{"compound": "gas-phase ion-pair formation e⁻ + ZnMe(OMe) → Zn(OMe)⁻ + CH3⁺ + e⁻", "method": "r2SCAN-D4//ωB97X-D3(BJ)", "remark": "not checked against measurements", "thermodynamic energy threshold E_thr at 0 K [eV]": 11.56}